* intermetallic AlHfZn (space group I4mm): PET-OMat-S (machine-learned potential) Hill shear modulus 42.80 GPa, Young's modulus E in the Hill approximation 111.5 GPa, elastic stiffness coefficient c$_{11}$ 142.5 GPa, elastic stiffness coefficient c$_{12}$ 76.46 GPa, elastic stiffness coefficient c$_{13}$ 74.72 GPa, elastic stiffness coefficient c$_{33}$ 116.9 GPa
* MoV2TaC4 (space group R3m): PET-OMat-S (machine-learned potential) Hill shear modulus 174.1 GPa, Young's modulus E in the Hill approximation 433.7 GPa, elastic stiffness coefficient c$_{11}$ 508.4 GPa, elastic stiffness coefficient c$_{12}$ 156.4 GPa, elastic stiffness coefficient c$_{13}$ 185.6 GPa, elastic stiffness coefficient c$_{33}$ 487.5 GPa
* Ti2WCu (space group Fm-3m): EAM (force field) Hill shear modulus 51.23 GPa, Young's modulus E in the Hill approximation 138.1 GPa, elastic stiffness coefficient c$_{11}$ 184.5 GPa, elastic stiffness coefficient c$_{12}$ 134.9 GPa, elastic stiffness coefficient c$_{44}$ 82.84 GPa, Hill-averaged Poisson ratio 0.348
* Sr$_{2}$Mg$_{4}$Bi$_{3}$Sb (strontium magnesium bismuth antimonide) (space group Amm2): PBEsol+D3(BJ) Hill shear modulus 12.58 GPa, Young's modulus E in the Hill approximation 34.23 GPa, highest phonon frequency at q = 0 for the cell used in the calculation 301.2 1/cm, mixing enthalpy with respect to I4/mmm SrMg$_{2}$Bi$_{2}$ and I4/mmm SrMg$_{2}$Sb$_{2}$ 0.945 meV/atom, Hill-averaged Poisson ratio 0.361, polycrystalline P-wave velocity 3.096 km s⁻¹